Simulation summary

transition-state theory on r²SCAN+rVV10 with PBEsol's prefactor gives a single Rh adatom at an A-type step on Rh(111) with Mg in every other edge site (remark: this method missed its lab check on barriers; the adatom is metastable, as it's lower once it enters or rearranges the surface; the slab's magnetism may be an artefact; the added element's arrangement is assumed) a rate constant k(25 °C) per path for terrace hops of 2.2e+08 s⁻¹, a rate constant k(100 °C) per path for terrace hops of 1.4e+09 s⁻¹, a rate constant k(250 °C) per path for terrace hops of 1.2e+10 s⁻¹ and a rate constant k(400 °C) per path for terrace hops of 3.8e+10 s⁻¹.
transition-state theory on r²SCAN+rVV10 with PBEsol's prefactor predicts that a single Ir adatom at an A step (with a square microfacet), with Mn in every second site of its edge, of Ir(111) (remark: this method missed its lab check on barriers; the adatom is metastable, as it's lower once it enters or rearranges the surface; the added element's arrangement is assumed) has a rate constant k(25 °C) per path for terrace hops of 540000 s⁻¹, a rate constant k(100 °C) per path for terrace hops of 1.2e+07 s⁻¹, a rate constant k(250 °C) per path for terrace hops of 4.2e+08 s⁻¹ and a rate constant k(400 °C) per path for terrace hops of 3e+09 s⁻¹.
transition-state theory on r²SCAN+rVV10 predicts that an isolated Al adatom at a close-packed step edge of Cu(100) (remark: this method missed its lab check on barriers) has a rate constant k(25 °C) per path for terrace hops of 2500 s⁻¹, a rate constant k(100 °C) per path for terrace hops of 190000 s⁻¹, a rate constant k(250 °C) per path for terrace hops of 2.8e+07 s⁻¹ and a rate constant k(400 °C) per path for terrace hops of 4.4e+08 s⁻¹.